DFT results

1. amorphous HfO2 with 6.7 OH per nm², (cyclopentadienyl)tris(dimethylamido)hafnium adsorbed on a full inhibitor layer of pyrrole (bound by pyrrole + OH* → C4H4N* + H2O; 3.3 per nm²), 1.19 nm² cell: r²SCAN+rVV10 (remark: not checked against measurements; one patch of a glass that a learned potential made) molecular adsorption energy (negative if bound) -1.01 eV